Calculated properties

1. ordered Sc0.5Ga0.5N in P3m1: DFT-PBEsol ΔHf -1.13 eV per atom
2. MoPI in P6_3mc, nanosheet, number of layers: 1: DFT (LDA) (remark: doubtful: it includes the strain energy of another functional's geometry) ΔHf -0.05 eV per atom
3. Mg2Cd3HgTe6 in C2: PBE+D3(BJ) (remark: doubtful: it includes the strain energy of another functional's geometry) ΔHf -0.46 eV per atom
4. TiTaSi4 in Amm2: DFT-PBEsol ΔHf -0.52 eV per atom
5. Fe4Cu2PtNi in Amm2: DFT (r2SCAN) ΔHf -0.02 eV per atom
6. HfZrTi2Mo2N6 in Pm: MACE-MPA-0 (machine-learned potential) ΔHf -1.26 eV per atom
7. Hf2ZrSTe4Se in Cm: PET-OMat-S (machine-learned potential) (remark: doubtful: it includes the strain energy of another functional's geometry) ΔHf -1.04 eV per atom
8. GaAlP2 in Pmn21: MACE-MPA-0+D3(BJ) (machine-learned potential) ΔHf -0.49 eV per atom
9. ReCoP in Pnma: DFT-PBE ΔHf -0.35 eV per atom
10. Si3CGe2 in I-4m2: DFT (LDA) (remark: doubtful: it includes the strain energy of another functional's geometry) ΔHf 0.30 eV per atom
11. Sc2BiAlO6 in R3: DFT-PBE ΔHf -2.72 eV per atom
12. WMoC in P2_12_12: DFT (r2SCAN) ΔHf -0.12 eV per atom
13. ordered CdSe0.5Te0.5 in P3m1: DFT (LDA) ΔHf -0.43 eV per atom
14. SnSSe in Cm, nanosheet, number of layers: 1: r2SCAN+D3(BJ) ΔHf -0.43 eV per atom
15. Ag2Cr3S6Te in P-62m: rev-vdW-DF2 (remark: doubtful: it includes the strain energy of another functional's geometry) ΔHf -0.54 eV per atom
16. ordered PbSe0.25S0.75 in Pm-3m: DFT-PBE ΔHf -0.53 eV per atom